Formula & Symmetry & Theory & Density of states within about 0.2 eV of the Fermi energy [states/eV per atom] \\
\hline
Ti$_{3}$Cr$_{2}$ & No. 139 & HLE17 & 1.714 \\
Cu$_{3}$PTe$_{4}$ & No. 121 & SOGGA & 0.197 \\